Simulation summary

r2SCAN ΔSCF on r2SCAN+rVV10 geometries predicts that a surface Mo atom (bonded to H, O and 10 Mo, and to O of the adsorbate; 1.1 Å below the adsorbate-free surface's top heavy atom) beside reacted acetylacetone (enol) (split into C5H7O2 (on Mo) and H (on Mo)) on O(2×1)/Mo(110) with threefold-hollow adsorption at θ_O = 0.5 (θ = 0.89 nm⁻²) (remark: its lab check passed, but had no case like this; other products may be lower) has a core-level Mo 3d5/2 binding energy (from the Fermi level, calibrated to one measured line) of 228.26 eV, a core-level Mo 3d5/2 binding-energy shift (relative to the substrate's own line) of 0.37 eV, an initial-state part of the Mo 3d5/2 shift (relative to the substrate's own line) of 0.52 eV and a final-state (screening) part of the Mo 3d5/2 shift (relative to the substrate's own line) of -0.15 eV.